1. Zr2NiP2 in P63/mmc, (11-20) surface, 3.7 Å film: r2SCAN meta-GGA average nearest-neighbour interatomic distance 2.443 angstrom, film thickness measured between the outermost atomic centers 2.233 angstrom, minimum distance between any two atoms 2.294 angstrom
2. (11-20)-oriented Nb2GaC surface in R-3m, No. 166, 4.7 Å thick film: r2SCAN meta-GGA average nearest-neighbour interatomic distance 2.267 angstrom, film thickness measured between the outermost atomic centers 3.036 angstrom, minimum distance between any two atoms 2.081 angstrom
3. (100)-oriented Ti5In2Bi surface in I4/mmm, No. 139, 4.2 Å thick film: r2SCAN meta-GGA average nearest-neighbour interatomic distance 2.837 angstrom, film thickness measured between the outermost atomic centers 3.103 angstrom, minimum distance between any two atoms 2.714 angstrom
4. Sb2Te3Se2 in Cm, No. 8: rev-vdW-DF2 (remark: doubtful) average nearest-neighbour interatomic distance 2.840 angstrom, lattice parameter a 14.34 angstrom, unit cell dimension c 8.630 angstrom, angle β between the conventional lattice vectors a and c 112.7 degrees, average distance from Te to its 2 nearest neighbors 2.899 angstrom, average distance from Se to its 2 nearest neighbors 2.799 angstrom
5. (111)-oriented Y6In2N surface in Fm-3m, No. 225, 16.6 Å thick film: r2SCAN meta-GGA average nearest-neighbour interatomic distance 2.603 angstrom, film thickness measured between the outermost atomic centers 14.15 angstrom, minimum distance between any two atoms 2.348 angstrom
6. (101)-oriented Zr4Mn surface in I4/m, No. 87, 8.9 Å thick film: r2SCAN meta-GGA average nearest-neighbour interatomic distance 2.591 angstrom, film thickness measured between the outermost atomic centers 8.198 angstrom, minimum distance between any two atoms 2.438 angstrom
7. Ti4C3O in R-3m, (11-20) surface, 7.6 Å film: r2SCAN meta-GGA average nearest-neighbour interatomic distance 2.044 angstrom, film thickness measured between the outermost atomic centers 6.158 angstrom, minimum distance between any two atoms 1.977 angstrom
8. (10-10)-oriented Mg3Y3PdCu2 surface in P-62m, No. 189, 6.4 Å thick film: r2SCAN meta-GGA average nearest-neighbour interatomic distance 2.766 angstrom, film thickness measured between the outermost atomic centers 4.930 angstrom, minimum distance between any two atoms 2.623 angstrom
9. (11-20)-oriented TiTa6Nb2 surface in P-3m1, No. 164, 6.9 Å thick film: r2SCAN meta-GGA average nearest-neighbour interatomic distance 2.765 angstrom, film thickness measured between the outermost atomic centers 4.524 angstrom, minimum distance between any two atoms 2.739 angstrom
10. NbPt2, (110)-cut slab, thickness of about 10 Å, with substitution of the outermost Nb by Ti: DFT (PBEsol) average nearest-neighbour interatomic distance 2.631 angstrom, geometric thickness (center to center of the outermost atoms) 6.977 angstrom, nearest-neighbour distance from a substitution site to the rest of the slab 2.632 angstrom
11. (100)-oriented Ag5Zn2Ga4 surface in C2/m, No. 12, 9.2 Å thick film: r2SCAN meta-GGA average nearest-neighbour interatomic distance 2.692 angstrom, film thickness measured between the outermost atomic centers 8.431 angstrom, minimum distance between any two atoms 2.657 angstrom
12. (001)-oriented MgGaAs surface in C2, No. 5, 15.0 Å thick film: r2SCAN meta-GGA average nearest-neighbour interatomic distance 2.560 angstrom, film thickness measured between the outermost atomic centers 12.09 angstrom, minimum distance between any two atoms 2.518 angstrom